Crystal, System, Method, Remark, Result
the intermediate in the aqueous cleavage of the Ti-N bond of Ti(OH)3-NHTi(OH)3 (a cluster model of the oxidised surface of a nitride of Ti) by HCl, "3 further explicit waters, etchant at 1 mol/L, its parts already together, a path on which the metal first binds the new group; at this point: with the bond whole and a new group other than water on the metal", ωB97M-V/SMD//B3LYP-D4, -, Ti-Cl Wiberg bond order (new bond) 0.58
O vacancy with 2 added H atoms near the amorphous HfO₂/amorphous SiO₂ interface, 5.5 Å from interface 1 on the amorphous SiO₂ side, hybrid DFT (HSE06), one site in one model; one charge is only metastable; the passivant doesn't stay bonded at the defect; its depth differs with its charge; this method missed its lab check, transition level above valence band of amorphous HfO2 (+3/+2) -0.81 eV
"OH/NH-terminated β-Si₃N₄(0001) (6.0 OH/nm², 6.0 NH/nm²)", "etch step (*N)2(*NH)Si(OH) + HF(g) + H2O(g) → (*N)(*NH)SiF(OH) + *NH + H2O(g) (HF breaking the Si-N back bond (to *N), with H2O as the proton's relay), 1.50 nm² supercell", HSE06-D3(BJ)//r2SCAN+rVV10, "r2SCAN+rVV10 missed its lab check on barriers; a higher saddle may lie on the way; the saddle covers only a later part of the step; the surface is metastable, as it has a lower form", "activation barrier (from the adsorbed state) 1.42 eV; transition-state energy (relative to the separated reactants) 0.25 eV; overall barrier (largest rise from any state to a later one, desorption included) 1.42 eV"
"gallium zinc oxide (amorphous, 2 Ga per 1 Zn)", "O atom (bonded to 3 Ga at 1.82 to 2.00 Å), no defects, quench #8", LAK on r2SCAN geometries, "such values missed their lab check; a learned potential made the glass; the sign means little, as η is near 1", quadrupole coupling C_Q of ¹⁷O -4.41 MHz